DFT results

gaseous B(SiH3)2, name: bis(silyl)boron / binary-encounter-Bethe (BEB) theory on Hartree-Fock orbitals with an ωB97M-V threshold (remark: not checked against measurements) / total electron-impact ionization cross section at 50 eV 11.0 Å² / total electron-impact ionization cross section at 70 eV 11.0 Å² / total electron-impact ionization cross section at 100 eV 10.2 Å² / total electron-impact ionization cross section at 200 eV 7.47 Å² / total electron-impact ionization cross section at 500 eV 4.12 Å² / total electron-impact ionization cross section at 1000 eV 2.44 Å²
single N dopant replacing a host atom 2.4 Å under the Al(111) surface, N displaced from the lattice site after relaxation / BEEF-vdW on rescaled rev-vdW-DF2 geometries (remark: the same calculation in rev-vdW-DF2 missed its lab check on pure metals; metastable, as a structure with a displaced host atom lies lower) / substitution energy (N taken from gaseous NH3 minus 3/2 H2, Al returned to solid Al) 1.19 eV / segregation energy (from the like site 4.7 Å deep, negative if this site is favored) -0.02 eV
a free-standing (100) film of 8 cation layers cut from brookite (Pbca) TiO2, indexed on a 9.2 × 5.4 × 5.1 Å cell, bare / r2SCAN on r2SCAN+rVV10 geometries (remark: not checked against measurements; these methods wrongly put other TiO2 phases below rutile) / energy relative to the bulk rutile (P42/mnm) phase 222.2 meV per cation / energy of the crystal that it was cut from relative to the bulk rutile (P42/mnm) phase -28.7 meV per cation
amorphous mixed oxide of indium, gallium and zinc in the atomic proportions 1:3:2, Ga atom (bonded to 5 O; 3.97 Å from the defect) at interstitial H (charge +1; as a hydroxyl; nearest metals Zn at 2.4 Å, Zn at 2.5 Å, Ga at 2.6 Å, Zn at 2.7 Å and In at 2.7 Å) / LAK on r2SCAN geometries (remark: such values missed their lab check; a learned potential made the glass) / quadrupole coupling C_Q of ⁷¹Ga 12.5 MHz